Simulation summary

Calculations on a complex of a Ga-on-As antisite and a C atom occupying an As lattice site (Ga_As–C_As) in zinc blende GaAs (space group F-43m) (charge 0, spin 1/2, about Cs symmetry, nucleus: As with 4 Ga at 2.45 to 2.47 Å, 4.02 Å from the atom with the most spin, mean of 2 alike) with HSE06 (remark: probably depends on the cell's size; the isotropic part lacks core polarization; in a test radical the isotropic part was over 25% off the all-electron value) yield a principal ⁷⁵As hyperfine value (smallest in size) of 6.99 MHz, a principal ⁷⁵As hyperfine value (middle in size) of 9.34 MHz and a principal ⁷⁵As hyperfine value (largest in size) of 80.1 MHz. With HSE06, we obtain for As on Si's site next to Mg on Si's site in 4H-SiC (space group P63mc) (4H polytype, charge 0, spin 1/2, on the quasi-cubic site of Si and the quasi-cubic site of Si, about C1 symmetry, nucleus: As with 4 C at 1.86 to 1.93 Å, part of the defect, 5.01 Å from the atom with the most spin) (remark: the isotropic part lacks core polarization; in a test radical the isotropic part was over 25% off the all-electron value) a principal ⁷⁵As hyperfine value (smallest in size) of -0.27 MHz, a principal ⁷⁵As hyperfine value (middle in size) of -0.69 MHz and a principal ⁷⁵As hyperfine value (largest in size) of 3.34 MHz.